Simulation summary

Calculations on an O atom (bonded to 3 In and 1 Zn; 3.91 Å from the defect) at interstitial H (charge -1; as H on metal; nearest metals Ga at 1.6 Å, In at 2.6 Å, Zn at 2.7 Å, In at 3.4 Å and Ga at 3.6 Å) in a-InGaZnO4 at a low density of 4.75 g/cm³ with DFT-r2SCAN (remark: such values missed their lab check; a learned potential made the glass; usually not the lowest form at this charge) yield a nuclear quadrupole coupling constant C_Q of ¹⁷O of 1.47 MHz and a quadrupolar asymmetry parameter ηQ of 0.52.
Calculations on an O atom (bonded to 1 Ga and 3 Zn at 1.90 to 2.09 Å) in a-In–Ga–Zn–O with cation ratio In:Ga:Zn = 1:3:6 (pristine structure from quench run 4) with HSE06 on r2SCAN geometries (remark: such values missed their lab check; a learned potential made the glass) yield a nuclear quadrupole coupling constant C_Q of ¹⁷O of -2.03 MHz.
With LAK on r2SCAN geometries, we obtain for an O atom (bonded to 2 In, 1 Ga and 1 Zn; to 1 In, 1 Ga and 1 Zn without the defect; 2.42 Å from the defect) at an O vacancy holding two H (charge +2; as one H on metal and a hydroxyl; the missing O was bonded to 1 In, 2 Ga and 1 Zn; nearest metals Zn at 1.8 Å, In at 2.0 Å, Ga at 2.4 Å, Ga at 2.8 Å and Ga at 3.2 Å) in a-In–Ga–Zn–O with cation ratio In:Ga:Zn = 1:2:1 (remark: such values missed their lab check; a learned potential made the glass; includes a lasting rearrangement of the glass) a nuclear quadrupole coupling constant C_Q of ¹⁷O of -2.62 MHz.
With r2SCAN with semicore states, we obtain for an O atom (bonded to 2 In and 2 Zn at 1.90 to 2.19 Å) in a-In–Ga–Zn–O with cation ratio In:Ga:Zn = 5:1:3 (pristine structure from quench run 1) (remark: such values missed their lab check; a learned potential made the glass) a nuclear quadrupole coupling constant C_Q of ¹⁷O of 1.38 MHz.
With LAK on r2SCAN geometries, we obtain for an O atom (bonded to 2 In and 1 Ga; 2.67 Å from the defect) at an O vacancy holding one H (charge -1; as H on metal; the missing O was bonded to 3 In and 1 Ga; nearest metals Ga at 1.3 Å, In at 1.7 Å, In at 2.6 Å, In at 2.6 Å and In at 3.7 Å) in amorphous InGaO_x (In/Ga = 3/1) (remark: such values missed their lab check; a learned potential made the glass; metals trap two of the electrons, and in HSE06 such forms are almost never as stable as charge +1) a nuclear quadrupole coupling constant C_Q of ¹⁷O of 5.12 MHz.
Calculations on an O atom (bonded to 2 In and 1 Ga; 2.82 Å from the defect) at an O vacancy (charge 0; the missing O was bonded to 1 In and 2 Ga; nearest metals Ga at 1.4 Å, Ga at 2.0 Å, In at 2.1 Å, Ga at 3.4 Å and Ga at 3.4 Å) in amorphous In-Ga oxide (In:Ga = 1:2) with LAK on r2SCAN geometries (remark: such values missed their lab check; a learned potential made the glass) yield a nuclear quadrupole coupling constant C_Q of ¹⁷O of 3.80 MHz.
With DFT-r2SCAN, we obtain for an O atom (bonded to 4 Zn; 3.13 Å from the defect) at an O vacancy holding one H (charge +1; as H on metal; the missing O was bonded to 2 Ga and 1 Zn; nearest metals Ga at 1.8 Å, Zn at 1.9 Å, Zn at 2.5 Å, Ga at 3.2 Å and Zn at 3.6 Å) in amorphous GaZnO_x (Ga/Zn = 1/2) (remark: such values missed their lab check; a learned potential made the glass; includes a lasting rearrangement of the glass) a nuclear quadrupole coupling constant C_Q of ¹⁷O of 4.09 MHz and a quadrupolar asymmetry parameter ηQ of 0.68.
Calculations on an O atom (bonded to 2 In, 1 Ga and 1 Zn; 3.74 Å from the defect) at interstitial H (charge -1; as a hydroxyl; nearest metals Ga at 2.5 Å, Zn at 2.6 Å, Zn at 2.6 Å, In at 2.6 Å and Zn at 2.7 Å) in a-In–Ga–Zn–O with cation ratio In:Ga:Zn = 1:1:4 with DFT-r2SCAN (remark: such values missed their lab check; a learned potential made the glass; it may ionize in a larger cell; metals trap two of the electrons, and in HSE06 such forms are almost never as stable as charge +1) yield a nuclear quadrupole coupling constant C_Q of ¹⁷O of 1.96 MHz and a quadrupolar asymmetry parameter ηQ of 0.18.
Calculations on an O atom (bonded to 1 In, 1 Ga and 2 Zn at 1.89 to 2.14 Å) in a-In–Ga–Zn–O with cation ratio In:Ga:Zn = 3:1:2 (pristine structure from quench run 5) with LAK on r2SCAN geometries (remark: such values missed their lab check; a learned potential made the glass) yield a nuclear quadrupole coupling constant C_Q of ¹⁷O of 2.52 MHz.
Calculations on an O atom (bonded to 3 In and 1 Ga; 3.22 Å from the defect) at interstitial H (charge -1; as a hydroxyl; nearest metals Ga at 2.4 Å, Ga at 2.5 Å, In at 2.7 Å, In at 2.7 Å and Ga at 2.7 Å) in amorphous InGaO_x (In/Ga = 1/1) with LAK on r2SCAN geometries (remark: such values missed their lab check; a learned potential made the glass; metals trap two of the electrons, and in HSE06 such forms are almost never as stable as charge +1; includes a lasting rearrangement of the glass) yield a nuclear quadrupole coupling constant C_Q of ¹⁷O of -2.20 MHz.
Calculations on an O atom (bonded to 3 In; 2.67 Å from the defect) at interstitial H (charge +1; as a hydroxyl; nearest metals In at 2.6 Å, In at 2.6 Å, In at 2.7 Å, In at 3.1 Å and In at 3.3 Å) in amorphous In2O3 with LAK on r2SCAN geometries (remark: such values missed their lab check; a learned potential made the glass) yield a nuclear quadrupole coupling constant C_Q of ¹⁷O of 4.12 MHz.
Calculations on an O atom (bonded to 1 In, 1 Ga and 1 Zn; to 2 In, 1 Ga and 1 Zn without the defect; 3.46 Å from the defect) at an O vacancy (charge +2; the missing O was bonded to 3 In and 1 Zn; nearest metals In at 2.4 Å, Zn at 2.5 Å, In at 2.6 Å, In at 2.6 Å and In at 3.4 Å) in a-In–Ga–Zn–O with cation ratio In:Ga:Zn = 2:1:1 with DFT-r2SCAN (remark: such values missed their lab check; a learned potential made the glass) yield a nuclear quadrupole coupling constant C_Q of ¹⁷O of 4.97 MHz and a quadrupolar asymmetry parameter ηQ of 0.58.
With HSE06 on r2SCAN geometries, we obtain for an O atom (bonded to 2 In and 2 Zn at 2.06 to 2.20 Å) in a-In–Ga–Zn–O with cation ratio In:Ga:Zn = 4:2:3 (pristine structure from quench run 3) (remark: such values missed their lab check; a learned potential made the glass) a nuclear quadrupole coupling constant C_Q of ¹⁷O of 2.33 MHz.
With LAK on r2SCAN geometries, we obtain for an O atom (bonded to 2 In and 1 Ga at 1.84 to 2.10 Å) in a-In–Ga–Zn–O with cation ratio In:Ga:Zn = 2:3:1 (pristine structure from quench run 2) (remark: such values missed their lab check; a learned potential made the glass) a nuclear quadrupole coupling constant C_Q of ¹⁷O of 4.50 MHz.
With DFT-r2SCAN, we obtain for an O atom (bonded to 2 In, 1 Ga and 1 Zn; 3.84 Å from the defect) at interstitial H (charge +1; as a hydroxyl; nearest metals Zn at 2.5 Å, Zn at 2.6 Å, In at 2.8 Å, Zn at 2.9 Å and Zn at 3.0 Å) in a-In–Ga–Zn–O with cation ratio In:Ga:Zn = 2:1:2 (remark: such values missed their lab check; a learned potential made the glass) a nuclear quadrupole coupling constant C_Q of ¹⁷O of -2.00 MHz and a quadrupolar asymmetry parameter ηQ of 0.88.
Calculations on an O atom (bonded to 1 Ga and 3 Zn; 2.73 Å from the defect) at an O vacancy holding two H (charge +2; as one H on metal and a hydroxyl; the missing O was bonded to 2 In and 1 Ga; nearest metals Ga at 1.7 Å, In at 2.1 Å, Zn at 3.2 Å, In at 3.3 Å and Zn at 3.4 Å) in a-In–Ga–Zn–O with cation ratio In:Ga:Zn = 5:1:6 with LAK on r2SCAN geometries (remark: such values missed their lab check; a learned potential made the glass) yield a nuclear quadrupole coupling constant C_Q of ¹⁷O of 4.05 MHz.
With HSE06 on r2SCAN geometries, we obtain for an O atom (bonded to 1 In and 2 Ga; 3.35 Å from the defect) at interstitial H (charge +1; as a hydroxyl; nearest metals Ga at 2.3 Å, Zn at 2.6 Å, Ga at 2.9 Å, In at 3.1 Å and Ga at 3.2 Å) in a-In–Ga–Zn–O with cation ratio In:Ga:Zn = 2:2:1 (remark: such values missed their lab check; a learned potential made the glass; includes a lasting rearrangement of the glass) a nuclear quadrupole coupling constant C_Q of ¹⁷O of 6.16 MHz.
Calculations on an O atom (bonded to 3 Ga; 3.44 Å from the defect) at interstitial H (charge +1; as a hydroxyl; nearest metals Ga at 2.5 Å, Ga at 2.5 Å, Zn at 2.6 Å, Zn at 2.9 Å and Ga at 3.1 Å) in amorphous GaZnO_x (Ga/Zn = 5/1) with LAK on r2SCAN geometries (remark: such values missed their lab check; a learned potential made the glass) yield a nuclear quadrupole coupling constant C_Q of ¹⁷O of 5.53 MHz.
With DFT-r2SCAN, we obtain for an O atom (bonded to 3 In and 1 Zn; 2.90 Å from the defect) at interstitial H (charge -1; as a hydroxyl; nearest metals Zn at 2.4 Å, Zn at 2.5 Å, In at 2.7 Å, In at 2.7 Å and In at 3.5 Å) in amorphous InZnO_x (In/Zn = 5/1) (remark: such values missed their lab check; a learned potential made the glass; it may ionize in a larger cell; metals trap two of the electrons, and in HSE06 such forms are almost never as stable as charge +1; includes a lasting rearrangement of the glass) a nuclear quadrupole coupling constant C_Q of ¹⁷O of -1.53 MHz and a quadrupolar asymmetry parameter ηQ of 0.35.
With DFT-r2SCAN, we obtain for an O atom (bonded to 1 In and 3 Zn; 3.43 Å from the defect) at an O vacancy (charge 0; the missing O was bonded to 2 In and 1 Ga; nearest metals In at 1.6 Å, Ga at 1.9 Å, In at 2.0 Å, Ga at 3.2 Å and Ga at 3.2 Å) in a-In–Ga–Zn–O with cation ratio In:Ga:Zn = 1:3:2 (remark: such values missed their lab check; a learned potential made the glass) a nuclear quadrupole coupling constant C_Q of ¹⁷O of -2.82 MHz and a quadrupolar asymmetry parameter ηQ of 0.44.
Calculations on an O atom (bonded to 2 In and 2 Zn at 1.98 to 2.18 Å) in amorphous In-Zn oxide (In:Zn = 1:3) (defect-free, quenched sample 2) with HSE06 on r2SCAN geometries (remark: such values missed their lab check; a learned potential made the glass) yield a nuclear quadrupole coupling constant C_Q of ¹⁷O of 3.37 MHz.
With DFT-r2SCAN, we obtain for an O atom (bonded to 4 In at 2.13 to 2.30 Å) in a-In–Ga–Zn–O with cation ratio In:Ga:Zn = 4:1:1 (pristine structure from quench run 3) (remark: such values missed their lab check; a learned potential made the glass) a nuclear quadrupole coupling constant C_Q of ¹⁷O of -2.44 MHz and a quadrupolar asymmetry parameter ηQ of 0.89.
Calculations on an O atom (bonded to 3 Ga; 2.84 Å from the defect) at interstitial H (charge +1; as a hydroxyl; nearest metals Ga at 2.4 Å, Ga at 2.5 Å, Ga at 2.5 Å, Ga at 2.7 Å and Ga at 2.8 Å) in a-Ga2O3 with DFT-r2SCAN (remark: such values missed their lab check; a learned potential made the glass) yield a nuclear quadrupole coupling constant C_Q of ¹⁷O of 5.95 MHz and a quadrupolar asymmetry parameter ηQ of 0.22.
With LAK on r2SCAN geometries, we obtain for an O atom (bonded to 2 In, 1 Ga and 1 Zn; 3.24 Å from the defect) at an O vacancy holding two H (charge +2; as one H on metal and a hydroxyl; the missing O was bonded to 3 In; nearest metals In at 1.8 Å, In at 2.5 Å, In at 2.7 Å, Zn at 3.3 Å and In at 3.5 Å) in a-In–Ga–Zn–O with cation ratio In:Ga:Zn = 3:1:1 (remark: such values missed their lab check; a learned potential made the glass; the sign means little, as η is near 1) a nuclear quadrupole coupling constant C_Q of ¹⁷O of 2.22 MHz.